Computed values

* TiRuNi2Si8 (P2/m), at 4 GPa: r2SCAN longest distance from Ru to its first shell of neighbours 2.654 Å, change in volume -2.428 %
* NbFe2Al (Fm-3m), constrained to the VFe2Al lattice: MACE-MPA-0 (machine-learned potential) shear modulus (Hill average) 166.2 GPa, Young's modulus (Hill average) 433.2 GPa, elastic constant C11 565.7 GPa, elastic constant C12 267.4 GPa, elastic constant C44 178.7 GPa, Poisson's ratio (Hill average) 0.303
* TiMnO4 (Cmmm): SevenNet-l3i5 (machine-learned potential) (remark: without LO-TO splitting) highest zone-center phonon 755 cm⁻¹
* ScTaN2 (P63/mmc), strained +1.5% in shear between [0001] and [1-100]: PBE density of states within about 0.2 eV of the Fermi level 0.018 states/eV per atom